{"compound": "TiN(111) with a full O layer on the sites of the next N layer and one third of the O terminated by H, versus amorphous SiO₂ (4.1 OH/nm²)", "system": "initial uptake of (1-ethyl-1,4-cyclohexadiene)(ethylbenzene)ruthenium with no inhibitor, partial pressure of the precursor: 10 Pa", "method": "transition-state theory on rev-vdW-DF2//r2SCAN+rVV10 (no better than guessing on published processes)", "remark": "this method missed its lab check on sticking probabilities; first steps on ideal surfaces, not a film's selectivity; one patch of a glass that a learned potential made; the limits are for a further step that takes 1 s or no time; the reference surface relaxed to a lower form; the slab has a lower form; this approach missed its lab check on selectivity; uptake on SiO2 is rough; uptake on oxidised TiN is rough", "lower-bound estimate of the decadic logarithm of the uptake-rate ratio of oxidised TiN to SiO₂ at 150 °C": -10.8, "lower-bound estimate of the decadic logarithm of the uptake-rate ratio of oxidised TiN to SiO₂ at 350 °C": -8.1, "upper limit of the common logarithm of the ratio of the uptake rate on oxidized TiN to that on SiO₂ at 150 °C": -4.7, "upper limit of the common logarithm of the ratio of the uptake rate on oxidized TiN to that on SiO₂ at 350 °C": -0.9}